Computed values

NbWMo2 in Immm | r²SCAN+SOC | electronic DOS in a window of about ±0.2 eV centered on the Fermi energy 0.423 states/eV per atom | mean magnitude of the group velocity on the Fermi surface 7.620 10⁵ m/s
Sc2Zr3N4 in P-3m1 | PBEsol | heat of formation -1.81 eV/atom